First-principles data

- rhombohedral BaTiO3 [R3m]: HSE06 hybrid DFT calculated band gap 3.8 eV [expt.: BaTiO3 (tetragonal, P4mm): band gap = 3.2 eV]
- Cs1 I5 In4 [I4/m]: HSE06 hybrid DFT conduction-band effective mass 0.47 m_e